{"formula": "amorphous Ga-Zn-O with Ga:Zn = 1:5", "case": "Zn atom (bonded to 4 O; 3.80 Å from the defect) at an O vacancy holding one H (charge -1; as H on metal; the missing O was bonded to 1 Ga and 2 Zn; nearest metals Ga at 1.5 Å, Zn at 1.5 Å, Zn at 1.9 Å, Zn at 3.1 Å and Zn at 3.2 Å)", "xc": "DFT (r2SCAN)", "remark": "such values missed their lab check; a learned potential made the glass; it may ionize in a larger cell; metals trap two of the electrons, and in HSE06 such forms are almost never as stable as charge +1", "⁶⁷Zn NMR quadrupolar coupling parameter C_Q [MHz]": -19.3, "EFG tensor asymmetry": 0.76}
{"formula": "amorphous phase of InGaZnO4 (3 K/ps quench)", "case": "Zn atom (bonded to 4 O and 1 H; to 4 O without the defect; 1.73 Å from the defect) at an O vacancy holding one H (charge -1; as H on metal; the missing O was bonded to 1 In, 1 Ga and 1 Zn; nearest metals Zn at 1.7 Å, In at 2.0 Å, Ga at 2.6 Å, Ga at 3.4 Å and Ga at 3.6 Å)", "xc": "HSE06 on r2SCAN geometries", "remark": "such values missed their lab check; a learned potential made the glass; metals trap two of the electrons, and in HSE06 such forms are almost never as stable as charge +1", "⁶⁷Zn NMR quadrupolar coupling parameter C_Q [MHz]": 18.9}
{"formula": "amorphous In-Zn-O with In:Zn = 1:5", "case": "Zn atom (bonded to 4 O; 3.62 Å from the defect) at an O vacancy (charge +2; the missing O was bonded to 4 Zn; nearest metals Zn at 1.7 Å, Zn at 2.4 Å, Zn at 2.7 Å, Zn at 2.9 Å and In at 3.1 Å)", "xc": "LAK on r2SCAN geometries", "remark": "such values missed their lab check; a learned potential made the glass; includes a lasting rearrangement of the glass", "⁶⁷Zn NMR quadrupolar coupling parameter C_Q [MHz]": 23.1}
{"formula": "non-crystalline In–Ga–Zn oxide with [In]:[Ga]:[Zn] = 1:2:1", "case": "Zn atom (bonded to 3 O and 1 H; to 4 O without the defect; 1.67 Å from the defect) at an O vacancy holding one H (charge -1; as H on metal; the missing O was bonded to 1 In, 1 Ga and 1 Zn; nearest metals Zn at 1.7 Å, Ga at 1.9 Å, In at 2.6 Å, Ga at 3.0 Å and Ga at 3.4 Å)", "xc": "LAK on r2SCAN geometries", "remark": "such values missed their lab check; a learned potential made the glass; it may ionize in a larger cell; metals trap two of the electrons, and in HSE06 such forms are almost never as stable as charge +1", "⁶⁷Zn NMR quadrupolar coupling parameter C_Q [MHz]": -10.9}